Compound & Space group & Method & Result \\
\hline
triclinic Zr$_{7}$P$_{4}$ & P$\bar{1}$ & r²SCAN & lattice constant a 3.626 Å; lattice constant b 8.128 Å; lattice constant c 14.82 Å \\
ScTe & P63/mmc & LDA & density of states within about 0.4 eV of the Fermi level 0.678 states/eV per atom \\